Computed values

tetragonal Mn8Al9Si7 (space group P4mm, tetragonal) by DFT (r2SCAN) (remark: the magnetic order is undecided) -> maximum local magnetic moment 1.25 Bohr magnetons, magnetization 0.04 T, magnitude of the spin polarization at the Fermi level 61 %, energetic preference for ferromagnetism over the lowest-lying alternative ordering 0.0 meV per magnetic atom